Q: What does HSE06 hybrid DFT give for AuAg₂ (space group I4/mmm) (on the lattice of Pd2Au) (remark: without LO-TO splitting)?
A: The highest zone-center phonon is 189 cm⁻¹.

Task: estimate the r2SCAN meta-GGA result for CdBe₃Te₄ (space group Cm).
Answer: hole mass (harmonic mean over directions) 0.391 m_e, shear modulus (Hill average) 28.92 GPa, Young's modulus (Hill average) 73.35 GPa, highest zone-centre vibration of the computed cell 477.0 cm⁻¹, energy of mixing from CdTe and BeTe in the P63mc structure 69.07 meV/atom and Poisson's ratio (Hill average) 0.268

Q: What does DFT-LDA give for BaHfF₆ (barium hexafluorohafnate) (space group R3̄m)?
A: The formation energy is -4.06 eV per atom.

Q: What does r2SCAN meta-GGA give for zinc-blende cadmium sulphide (space group F4̄3m) (+2% uniaxial strain along [110])?
A: The density is 4.690 g/cm³, the mean distance to the nearest neighbour is 2.550 Å, the shortest distance from Cd to its first shell of neighbours is 2.550 Å, the longest distance from Cd to its first shell of neighbours is 2.554 Å and the mean transverse strain is -0.750 %.
In experiments on unstrained CdS (cubic, F-43m), the density is 4.82 g/cm³.

Task: estimate the HSE06 hybrid DFT result for Al₃In₄Sb₆As (space group R3m).
Answer: formation energy -0.24 eV per atom

Task: estimate the MACE-MPA-0 (machine-learned potential) result for InLa₃O (space group P4/mmm).
Answer: formation energy -1.39 eV per atom

Task: estimate the r2SCAN meta-GGA result for RuNbSi (space group P6̄m2) (+3% biaxial strain in the (10-10) plane, other dimensions held).
Answer: lowest optical phonon at the zone centre (negative if imaginary) 111.9 cm⁻¹

Task: estimate the DFT-LDA result for W3Ta (space group Pm-3n).
Answer: volume 16.1 Å³ per atom

Task: estimate the HSE06 hybrid DFT result for Nb₅Ta₂ (space group R3̄m).
Answer: theoretical band gap 0.00 eV

Q: What does PET-OMat-S (machine-learned potential) give for ordered Sc₀.₇₅In₀.₂₅N (space group I4/mmm) (at 1.5 GPa)?
A: The lowest optical phonon at the zone centre (negative if imaginary) is 172.3 cm⁻¹, the mean lattice thermal conductivity at 300 K is 14.69 W/(m K), the lattice thermal conductivity across the c axis at 300 K is 15.42 W/(m K), the lattice thermal conductivity along the c axis at 300 K is 13.23 W/(m K) and the mean lattice thermal conductivity at 300 K with a single isotope of each element is 14.71 W/(m K).

Q: What does PET-OMAD-S (machine-learned potential) give for beta-tellurium trioxide (at 4 GPa)?
A: The shear modulus (Hill average) is 87.39 GPa, the Young's modulus (Hill average) is 208.0 GPa, the elastic constant C11 is 201.9 GPa, the elastic constant C12 is 13.33 GPa, the elastic constant C13 is 94.35 GPa and the elastic constant C33 is 245.5 GPa.

Task: estimate the rSCAN result for KNbO3 (space group P4mm) (-4.5% uniaxial strain along [001], other dimensions held).
Answer: energy relative to the unstrained cell 18.01 meV/atom and uniaxial stress, positive in tension -5.449 GPa

Q: What does r2SCAN meta-GGA give for TaGeSb (space group P4/nmm) (remark: doubtful)?
A: The resistivity times mean free path, ρλ (along c) is 52.38 10⁻¹⁶ Ω m².

Task: estimate the HSE06 hybrid DFT result for LaAg₂Ca (space group Fm3̄m).
Answer: volume 27.1 Å³ per atom

Q: What does DFT-LDA give for BaSrN6Cl2 (space group Pm) (remark: doubtful: it includes the strain energy of another functional's geometry)?
A: The energy of mixing from BaN3Cl and SrN3Cl in the P21/m structure is 6.895 meV/atom.

Q: What does HSE12 give for PtRu (space group P4/nmm)?
A: The density of states within about 0.2 eV of the Fermi level is 0.514 states/eV per atom and the mean Fermi velocity is 8.460 10⁵ m/s.